First-principles data

Task: estimate the optB88-vdW//PBE0-D3(BJ) result for the gas-phase reaction WOCl4 → WCl4 + O (remark: not checked against measurements).
Answer: reaction enthalpy ΔrH at T = 298 K 653.1 kJ mol⁻¹